Computed values

NbP [P63/mmc], started as NiAs type
functional: revPBE
remark: doubtful
Fermi-surface average of vF: 2.943 10⁵ m/s

PbHfO2S [P4/mmm]
functional: DFT (r2SCAN)
remark: doubtful
orientationally averaged effective hole mass (harmonic average): 0.288 mₑ

La2YAlO6 [P-6m2]
functional: PBEsol0
computed Eg^dir: 5.882 eV

ScAu2 [Fd-3m]
functional: DFT (r2SCAN)
lowest q = 0 optical phonon frequency ν_opt (minus sign if imaginary): -59.02 cm-1

MgS (magnesium sulfide) [P6_3mc], ε = -1.5% along [1-100], all other strain components zero
functional: PBEsol+D3
effective mass of electrons: 0.25 mₑ

As4Se4BrClI2, 2D form, uniaxial ε = +0.75% along the shortest lattice translation
functional: TPSS
remark: doubtful: the k-points may have missed a band edge, or a crossing of bands
effective mass of electrons: 0.42 mₑ

RuNiSi [F-43m]
functional: DFT-PBEsol
density: 7.694 g/cm³
nearest-neighbor distance averaged over all atoms: 2.361 Å
unit-cell parameter a: 5.453 Å
average distance from the Ru site to its 4 nearest neighbors: 2.361 Å

CaAlMn2Bi4 [Pmm2]
functional: DFT (LDA)
maximum site-projected spin moment: 3.007 Bohr magnetons

InGaTe2 [P4/mmm]
functional: PW91
formation energy from the elements: -0.27 eV atom⁻¹

Hf3ZrO8 [Amm2]
functional: HSE06@PBE
computed Eg^dir: 6.509 eV

ScGa2AlN4 [Pm]
functional: SevenNet-l3i5 (machine-learned potential)
volume per atom: 12.1 Å^3/atom

CoAgZn2 [P4/mmm], -0.5% biaxial strain in the (001) plane
functional: DFT (r2SCAN)
remark: doubtful
density of states within about 0.2 eV of the Fermi energy: 0.486 states/eV per atom

Li2Al [Cmcm]
functional: DFT-PBE
volume per atom: 16.4 Å^3/atom

CaMgGe [F-43m], -3% biaxial strain parallel to (111)
functional: DFT (r2SCAN)
volume per atom: 24.9 Å^3/atom

Sn2ZrTiO6 [P4mm]
functional: MACE-MPA-0 (machine-learned potential)
remark: without LO-TO splitting
highest phonon wavenumber at q = 0 (without LO–TO splitting): 872 cm-1

TaH2 (tantalum dihydride) [Fm-3m]
functional: DFT-PBEsol
volume per atom: 7.6 Å^3/atom